First-principles data

- 3C-SiC (F-43m) with N on 0.926% of the Si sites (4.5×10²⁰ cm⁻³), periodic array of neutral dopants, at the undoped r2SCAN lattice, site symmetry 3m, no spin-orbit coupling: r²SCAN (remark: not checked against measurements) theoretical average energy above Ev of the dopant-induced gap band in the minority-spin channel 0.39 eV, theoretical minimum energy E_min of the impurity-derived minority-spin gap states (vs. VBM) 0.35 eV, theoretical minority-spin in-gap impurity band maximum above the valence band edge 0.46 eV, fractional occupancy of the in-gap impurity band in the minority-spin channel 100 %, fraction of the minority-spin in-gap impurity band localized on N 22 %, total projected weight on N's neighbors of the in-gap impurity states in the minority spin channel 23 %
- GaN (P63mc) with Cd on 6.25% of the Ga sites (2.7×10²¹ cm⁻³), periodic array of neutral dopants, at the undoped r2SCAN lattice, no spin-orbit coupling: LAK on r2SCAN geometries (remark: not checked against measurements; its carriers are neither clearly free nor bound; the valence band edge is ill-defined) theoretical average energy above Ev of the dopant-induced gap band in the minority-spin channel 0.37 eV, theoretical minimum energy E_min of the impurity-derived minority-spin gap states (vs. VBM) -0.01 eV, theoretical minority-spin in-gap impurity band maximum above the valence band edge 0.64 eV, fractional occupancy of the in-gap impurity band in the minority-spin channel 18 %, fraction of the minority-spin in-gap impurity band localized on Cd 16 %, total projected weight on Cd's neighbors of the in-gap impurity states in the minority spin channel 64 %